DFT results

r2SCAN+rVV10 run on cadmium silicon arsenide (110)/silver indium sulfide (110) heterojunction (remark: not checked against measurements) finished: band offset VBM(film) − VBM(substrate) = 0.47 eV, band offset CBM(film) − CBM(substrate) = 0.80 eV
r2SCAN+rVV10 run on Pnma Ni2Si(100) on Fm-3m Rb2SnCl6(100) (remark: this method failed a lab check: work of separation) finished: work of separation = 0.45 J/m^2
r2SCAN with HSE06 band edges run on GaHf on amorphous HfO2 (remark: a learned potential made the glass; doubtful) finished: EF − Ev at the interface = 4.187 eV
r2SCAN+rVV10 run on Al-terminated vanadium aluminum carbide (0001) covered by yttrium(0001) finished: equilibrium interface separation deq = 2.48 angstrom
r2SCAN with HSE06 band edges run on interface between titanium aluminide and aluminum antimonide (110) (remark: this method failed a lab check: a barrier's change between two contacts on one III–V crystal; this method failed a lab check: a barrier's change between two nitrides or other such compounds on Si or Ge) finished: Ec − EF at the interface = 0.92 eV, EF − Ev at the interface = 0.65 eV
HSE06 run on As in place of Si at the interface of CoSi2(110) on Si(110), 1.59×10¹⁴ per cm² (remark: an idealized interface; the same calculation in r2SCAN failed its lab check) finished: n-type Schottky barrier height = 0.25 eV, SBH for holes = 0.90 eV
r2SCAN with HSE06 band edges run on Sc3Si5 on AlN(000-1) (remark: this method failed its lab check) finished: Ec − EF at the interface = 1.91 eV, EF − Ev at the interface = 3.70 eV
r2SCAN+rVV10 with HSE06 band edges run on NbIr3(111)/tantalum pentoxide (100) stack (remark: this method failed a lab check: a barrier's change between two metals on one substrate) finished: Ec − EF at the interface = 1.41 eV, EF − Ev at the interface = 3.27 eV
r2SCAN+rVV10 with HSE06 band edges run on 2D heterostructure WTeS/zirconium disulfide (remark: this method failed a lab check: barrier for holes) finished: band offset VBM(bottom layer) − VBM(top layer) = -0.930 eV
r2SCAN+rVV10 run on Cm AlGa3N4(010) [wurtzite (11-20)] on Fdd2 TiP2S6(100) finished: work of separation = 0.52 J/m^2, shortest nearest-neighbour distance across the interface = 1.67 angstrom, potential step due to the interface dipole = -0.20 eV
r2SCAN+rVV10 run on Ni(111) on HfO2(111) (baddeleyite structure) finished: equilibrium interface separation deq = 1.42 angstrom
r2SCAN run on amorphous SiO2/largely crystalline HfO2 with an oxide layer of 75% P and 25% Zr (remark: a learned potential made the glass) finished: ΔVT = -0.471 V, thickness increment Δt = 3.616 angstrom, energy relative to the crystalline oxide, normalised per cation = -0.534 eV
r2SCAN+rVV10 with HSE06 band edges run on baddeleyite-type zirconia(111) covered by tin(100) finished: Ec − EF at the interface = 1.23 eV
r2SCAN+rVV10 with HSE06 band edges run on rhenium(0001)/vanadium pentoxide (001) stack (remark: this method failed a lab check: a barrier's change between two metals on one substrate) finished: Ec − EF at the interface = 0.29 eV, EF − Ev at the interface = 2.54 eV
r2SCAN+rVV10 run on Os(0001) on B-ended ScB2(11−21) (aluminium diboride structure) finished: work of separation = 4.95 J/m^2, min(W_sep, 2γ_metal) = 4.95 J/m^2, angle of contact = 69 degrees, equilibrium interface separation deq = 1.56 angstrom
r2SCAN+rVV10 run on monoclinic gallium oxide (100) with a LiPd(10-10) overlayer finished: shortest nearest-neighbour distance across the interface = 1.91 angstrom, potential step due to the interface dipole = -1.21 eV